r2SCAN meta-GGA run on N vacancy in an O-enriched stack of amorphous HfO₂ between TiN(111) electrodes, 5.2 extra O per nm², within the electrode, d = 3.6 Å from interface 1, site with 6 Ti bonds, 8.6×10¹³ cm^-2 (remark: one site in one model; the oxide holds a little charge at the Fermi level; only its sign was checked against measurements) finished: ΔΦe, positive for increasing effective work function = -0.01 eV
HSE06 on r2SCAN geometries run on amorphous InGaZnO_x (In/Ga/Zn molar ratio 1/1/4), O atom (bonded to 2 In and 2 Zn; 3.27 Å from the defect) at an O vacancy (charge +2; the missing O was bonded to 2 In and 2 Zn; nearest metals Zn at 2.4 Å, In at 2.4 Å, In at 2.4 Å, Zn at 2.9 Å and Zn at 3.4 Å) (remark: such values missed their lab check; a learned potential made the glass) finished: ¹⁷O quadrupole coupling constant (C_Q) = -3.12 MHz
RPBE//rev-vdW-DF2 run on cyclo[CCCH₂CH₂CHCHCH₂CH]_ad + O_ad → cyclo[CCCH₂CH₂CCHCH₂CH]_ad + OH_ad on the (0001) surface of Ru (remark: not checked against measurements) finished: ΔE of reaction with adsorbates at infinite separation = 0.59 eV
one-shot HSE06 on r2SCAN+rVV10 orbitals and geometries run on free-standing (001) slab of polar orthorhombic (Pca21) Hf₀.₅Zr₀.₅O₂ with 6 cation layers, clean slab, polar axis along c, alternating Hf/Zr layers, in-plane lattice constants optimized, areas and face polarity labels taken from the as-cut slab (remark: not checked against measurements; the film left that phase as it relaxed, and what it became depends on the search; the k-mesh can miss a band edge) finished: ionisation potential at the positive polar surface = 9.11 eV, VBM depth below the vacuum level of the negative polar face = 9.10 eV, electron affinity (EA) on the face with positive polarisation charge = 3.02 eV, electron affinity (EA) on the face with negative polarisation charge = 3.01 eV, calculated band gap (counting any surface states) = 6.1 eV
RPBE//r2SCAN+rVV10 run on SiO₂(101) (α-cristobalite, 4.9 F/nm²), etch step (*O)3SiF + HF(g) + H2O(g) → (*O)2SiF2 + *OH + H2O(g) (HF breaking the Si-O back bond, with H2O as the proton's relay), 1.63 nm² surface cell (remark: not checked against measurements) finished: co-adsorption energy of the two reactant molecules (negative if bound) = -0.31 eV, ΔE_rxn with reactants and products at infinite separation = 0.67 eV, ΔEr for the most favorable site identified (isolated reactants → isolated products) = -0.03 eV, final-state energy relative to the separated reactants (products still adsorbed) = 0.41 eV
r2SCAN meta-GGA run on AlN (space group P6₃mc, no. 186), ordered alloy formed by replacing 1 out of every 8 Al atoms with C, wurtzite-type, uncharged Al₇CN₈ cell in space group P3m1, [0001] tensile loading with all other stresses relaxed to zero (remark: run without spin, though a magnetic state lies lower at the highest stress; past the peak, where the crystal may have given way) finished: transverse strain perpendicular to the loading direction and to [21̄1̄0] at 8.8% tensile strain = -1.6 %
ωB97M-V/SMD//B3LYP-D4 with 12 explicit outer waters and a learned potential's vibrations run on aqueous conversion of [Zn(NO3)(H2O)5]⁺ (octahedral, singlet, ligand bound by 1 O) to [Zn(NO3)(H2O)4]⁺ (trigonal bipyramidal, singlet, ligand bound by 1 O), balanced by liquid water; ligand, in any protonation state: nitrate (remark: not checked against measurements; unsure by about 10 kJ/mol) finished: change in standard Gibbs free energy at 25 °C = 14.0 kJ mol⁻¹
PBEsol on r2SCAN+rVV10 geometries run on a free-standing (001) film of 6 cation layers cut from monoclinic (P21/c) ZrO2, with 2 H2O taken up on each face per 27 Å² cell (remark: not checked against measurements) finished: relative energy (references: bulk monoclinic P21/c and free H₂O, 0 K) = -38.2 meV per cation